With DFT-PBEsol, we obtain for randomly placed B atoms on Al sites in nickel monoaluminide [Pm3̄m] (11.8 defects per 100 lattice sites, i.e. 24% of the Al sublattice) (remark: the lattice partly rebuilt itself on relaxing; not fully relaxed) a density ρ of 6.16 g/cm3 and a volume change relative to the perfect crystal with the same number of lattice sites (uncertainty at least 0.5 percentage points) of -5.7 %.
With DFT-HSE06, we obtain for zirconium replacing zinc in zinc blende ZnS [F4̄3m] a q_max (stable charge states) of 2 e and a lowest stable net charge of 0.00 e.
Calculations on iron replacing aluminum in zinc blende aluminum monophosphide (defect conc. 1E20/cm³, zero charge, 5 unpaired e⁻) with PBEsol (partly with r2SCAN force constants) + T-matrix and Boltzmann transport (remark: the same calculation in r2SCAN missed its lab check; leaves out scattering by the defect's spin or reorientation) yield an avg. phonon-defect relaxation rate 1/τ_def (f = 1 THz) of 0.12 ns⁻¹, an avg. phonon-defect relaxation rate 1/τ_def (f = 1.5 THz) of 0.77 ns⁻¹, an avg. phonon-defect relaxation rate 1/τ_def (f = 2 THz) of 3.3 ns⁻¹, an avg. phonon-defect relaxation rate 1/τ_def (f = 3 THz) of 64 ns⁻¹, an avg. phonon-defect relaxation rate 1/τ_def (f = 4 THz) of 63 ns⁻¹ and an avg. phonon-defect relaxation rate 1/τ_def (f = 6 THz) of 52 ns⁻¹.
Calculations on beryllium replacing gallium complexed with an arsenic vacancy in gallium monoarsenide (m = 1 μB (q = +1) and 0 μB (q = 0), metastable geometry for q = +1 and 0) with DFT-r2SCAN (remark: one charge is never the lowest (negative U); one vibration describes it poorly; one charge would lose its carrier to a band; from an extrapolated curve; such barriers missed their lab check, and real ones can be far lower) yield a Marcus activation energy for electron capture by the defect in charge state +1 of 0.07 eV, a classical hole capture barrier at charge 0 from the configuration coordinate diagram of 0.25 eV and a nonradiative hole capture barrier in the Marcus approximation, charge state 0 before capture of 0.22 eV.
With RPBE//rev-vdW-DF2, we obtain for the cleavage of SiH₂Cl₂* into SiH₂Cl* and Cl* on the (100) face of Co/Si-terminated CoSi predosed with 1.3 iPr-amd per square nanometre (1.56 nm² cell, iPr-amd: N,N'-diisopropylacetamidinate) (remark: not checked against measurements; it may split as it lands) a reaction energy at infinite separation of the adsorbed species of -0.44 eV.
Calculations on a defect-free freestanding 1H-MoS₂ monolayer with one P atom on it with rev-vdW-DF2 on r2SCAN+rVV10 geometries (remark: r2SCAN+rVV10 missed the one such barrier measured; the atom probably desorbs more easily than it passes; partly strain, at r2SCAN+rVV10's lattice constant) yield a barrier height for translocation through the sheet starting from where it lands of 3.02 eV.
With PBE0-D3(BJ)/SMD//B3LYP-D4, we obtain for the cleavage of the Si–H bond in the Si(SiH₃)₃–H cluster model of silicon by F⁻ in aqueous solution (extra explicit waters: 2, etchant: 1 M, mechanism: associative) (remark: this method missed its lab check; the change with temperature is unreliable) a log10(k_Eyring/s⁻¹) per bond at 80 °C with 1 mol/L etchant of -3.7.
Calculations on the reaction HCOOH* → HCO* + OH* on Ir(211) precovered with 1.6 (EtCp) per nm² (1.82 nm² cell) with harmonic transition-state theory on optB88-vdW//rev-vdW-DF2 (remark: the same calculation in rev-vdW-DF2 missed its lab check on clean surfaces' barriers) yield a log₁₀ of the forward rate constant kf (s⁻¹) at 200 °C of 6.9, a log₁₀ of the forward rate constant kf (s⁻¹) at 300 °C of 7.9, a log₁₀ of the forward rate constant kf (s⁻¹) at 400 °C of 8.6 and a log10 of the backward rate constant in site⁻¹ s⁻¹ at 300 °C and unit coverages of 0.4.
Calculations on iron replacing aluminum in Al₃InP₄ [P4̄3m] (ordered phase of the alloy) with DD-RSH-CAM (remark: this method missed its lab check on levels) yield a ZPL energy for electron capture by the 0 charge state of 1.47 eV, a relaxation energy E_rel (electron capture, initial charge 0) of 0.17 eV, a mean energy of the phonons coupled to electron capture by a center of charge 0 of 44 meV, a lower limit on the Huang–Rhys factor for electron capture by a center of charge 0 of 3.8, a classical barrier height Eb for radiationless electron capture at defect charge 0 of 2.49 eV and an emission maximum assuming radiative electron capture by a center of charge 0 of 1.30 eV.
Calculations on the reaction WOF₄* → WF₄* + O* on Si-terminated tetragonal WSi₂(112) precovered with 3.2 N(CH₃)₂ per nm² (surface cell area 1.24 nm²) with harmonic transition-state theory on optB88-vdW//rev-vdW-DF2 (remark: the same calculation in rev-vdW-DF2 missed its lab check on clean surfaces' barriers; the barrier may be too high, as the path starts above the reactants' lowest state; the surface itself rearranges; a lower path, on which other bonds change too, may exist; only an estimate, as no saddle converged; may be too fast, as any rise to the separated fragments isn't counted; further bonds break past the saddle) yield a log₁₀ of the forward rate constant kf (s⁻¹) at 200 °C of 1.8, a log₁₀ of the forward rate constant kf (s⁻¹) at 300 °C of 3.4 and a log₁₀ of the forward rate constant kf (s⁻¹) at 400 °C of 4.5.
With r2SCAN + T-matrix and Boltzmann transport, we obtain for bismuth replacing aluminum in corundum (aluminum(III) oxide) (+2 charge state, 1 × 10²⁰ defects per cm³, excluding scattering by free carriers, isotropic average) (remark: this method missed its lab check on dopants that give free carriers; the defect's scattering is probably a little low; may not be converged in the phonon mesh) a lattice thermal conductivity at 300 K with defect scattering from force-constant changes only of 33.5 W/(m·K).
Calculations on Bi on Al's site in IrAl [Pm-3m] with DFT-r2SCAN yield a partial charge on bismuth from Bader analysis of 0.75 e, a magnetic moment on the Bi atom of 0 μB, a trace of the relaxation volume tensor of 15.5 Å^3, a shortest Bi-Ir interatomic distance of 2.70 Å and a shortest Bi-Al interatomic distance of 3.06 Å.
With rev-vdW-DF2, we obtain for Ru(acac)2(CO)2 adsorbed on Al-terminated RuAl(100) precovered with 1.9 acac per nm² (1.61 nm² cell, acac: acetylacetonate) (remark: an adsorbed state may be short-lived) a Δφ on adsorption of 1.10 eV.
With DFT (LDA), we obtain for Janus monolayer SnGeSe₂ of SnS type with Ge–Se in the top sublayer and Sn–Se in the bottom sublayer (relaxed from a polar start) (remark: not checked against measurements) an armchair lattice parameter aac of 4.197 Å, a length of the zigzag lattice vector of 4.040 Å, a distance between the top and bottom atomic planes of 2.66 Å, a ferroelectric displacement of the metal atoms in the armchair direction of 0.245 Å, an in-plane polarization P_2D of 251 pC/m and a V(top vacuum) − V(bottom vacuum) of -0.386 V.
With PBEsol ΔSCF on r2SCAN+rVV10 geometries, we obtain for a C atom (bonded to H, N and C, and to Si of the surface) of intact adsorbed pyrrole on bare NiSi(010), in the setting Pnma, whose b is the shortest axis (coverage 0.89 per nm²) (remark: its lab check passed, but had no case like this; the thin slab distorts; the surface is metastable, as it has a lower form) a C 1s core-level binding energy (CLBE, Fermi-level reference, aligned to one measured peak) of 285.53 eV.
With PBEsol with a finer k-mesh on r2SCAN+rVV10 geometries, we obtain for a shorted ferroelectric capacitor with P4mm PbZr₀.₅Ti₀.₅O₃(001) meeting the terminal Co plane of CoAl(001) at both interfaces (16 cation planes thick, ending in (Zr,Ti)O2 below and PbO above, ordered alloy, CsCl-type CoAl strained to fit the film, abrupt single-domain model) (remark: not checked against measurements; an energy is sensitive to spin) an energy difference between polarization states (up minus down) of 0.10 J m⁻².